Calculated properties

HfZnGa$_2$ (P4/mmm), neutral Ga-site vacancy, 32 atoms per supercell / GGA-PBEsol / DOS near E$_F$ (about ±0.4 eV) 0.269 states/eV per atom
FeSc$_2$Si$_2$ (Immm) / GGA-PBEsol / DOS near E$_F$ (about ±0.4 eV) 0.703 states/eV per atom
Zn$_5$NiSe$_8$ (F$\bar{4}$3m) / WC / DOS near E$_F$ (about ±0.4 eV) 0.720 states/eV per atom
TiCr$_6$P$_4$ (P$\bar{6}$m2) / GGA-PBEsol / DOS near E$_F$ (about ±0.4 eV) 1.039 states/eV per atom / Voigt–Reuss–Hill shear modulus 57.61 GPa / aggregate Young's modulus Y (VRH) 159.9 GPa / elastic constant C$_{11}$ 319.0 GPa / elastic constant C$_{12}$ 270.3 GPa / elastic constant C$_{13}$ 173.5 GPa
SrLa$_3$Al$_8$ (Cm), neutral native La interstitial, 36 atoms per supercell / r2SCAN+SOC / DOS near E$_F$ (about ±0.4 eV) 0.493 states/eV per atom
L10 VIr (P4/mmm), Ga atom occupying an Ir lattice site, Ga doping level: 25% / AM05 / DOS near E$_F$ (about ±0.4 eV) 0.950 states/eV per atom
Ba$_2$SrPd$_4$Sn$_3$ (P$\bar{4}$m2), neutral Pd-on-Sn antisite defect (4-fold site), 30 atoms per supercell / vdW-DF2 / DOS near E$_F$ (about ±0.4 eV) 0.581 states/eV per atom
Sc$_2$SbSe (P$\bar{6}$m2), Bi atom occupying a Sb lattice site, 1/12 substitution / r²SCAN / DOS near E$_F$ (about ±0.4 eV) 0.478 states/eV per atom
HfIrSn (Pnma) / MS-PBEl / DOS near E$_F$ (about ±0.4 eV) 0.456 states/eV per atom
YNi$_3$Cu$_9$ (P$\bar{1}$), Pt atom occupying a Cu lattice site (next to 10 Cu, 3 Ni and 1 Y), 1/18 substitution / r²SCAN / DOS near E$_F$ (about ±0.4 eV) 0.509 states/eV per atom
Pd$_9$Au$_2$Ag (P4/mmm) / r2SCAN+SOC / DOS near E$_F$ (about ±0.4 eV) 1.148 states/eV per atom
Hf$_3$CrAl$_3$Ge$_2$ (P31m), neutral Hf-site vacancy, 27 atoms per supercell / AM05 / DOS near E$_F$ (about ±0.4 eV) 0.504 states/eV per atom / spin polarization near E$_F$ -22.51 % / total spin magnetic moment of the cell 3.071 μ_B / highest spin moment of any atom 1.989 μ_B